First-principles data

With r²SCAN+U+rVV10 shifted to the HSE06 gap, we obtain for trigonal LiTlMnCl₆ (P312) a static index of refraction (electronic only) of 2.08, an electronic dielectric constant of 4.32, a n at 589 nm of 2.37, a Δn (long-wavelength limit) of 0.001, a birefringence value (Δn) at λ = 589 nm of 0.060 and an energy at which direct absorption first reaches 1 per micrometre of 2.16 eV.

With r²SCAN+rVV10, we obtain for Sn2SbTe4 (Cmmm) a zz component of the Sn electric-field-gradient tensor in its principal axis system of -3.54 ×10²¹ V/m², an electric field gradient asymmetry η at the tin nucleus of 0.09, a zz component of the Sb electric-field-gradient tensor in its principal axis system of 2.78 ×10²¹ V/m², an electric field gradient asymmetry η at the antimony nucleus of 0.96, a size of the Sb NMR quadrupolar coupling CQ of 36.5 MHz and a position of the highest-frequency peak in the antimony NQR spectrum of 9.73 MHz.

With r2SCAN, we obtain for tetragonal KBH₄ (P4₂/nmc) an electron occupation of the 3p subshell per potassium atom of 6.0, a centroid of the occupied K 3p PDOS (E_VBM = 0) of -10.83 eV, an electron occupation of the 2p subshell per boron atom of 2.9, a centroid of the occupied B 2p PDOS (E_VBM = 0) of -0.64 eV, an electron occupation of the 1s subshell per hydrogen atom of 1.0 and a centroid of the occupied H 1s PDOS (E_VBM = 0) of -1.81 eV.

Calculations on monoclinic C₈H₁₂Cl₃N₅Os (C2/c) with r²SCAN+rVV10 yield a hole effective mass mh* at 9° from [100] of 7.3 m_0, a m* of holes at 9° from the normal to (001) of 19 m_0 and a hole eff. mass (b direction) of 33 m_0.